First-principles data

| compound | symmetry | functional | bulk modulus K [GPa] |
|---|---|---|---|
| Al4 As1 Ga2 P5 | P3m1 | SevenNet-0 (machine-learned potential) | 78 |
| Ge2 Hg1 Mg1 Te4 | P2/m | GGA-PBEsol | 55 |
| InGaSe2Te | Cm | PET-OMat-S+D3(BJ) (machine-learned potential) | 27 |
| Al3 N2 P1 | P3m1 | SevenNet-0 (machine-learned potential) | 134 |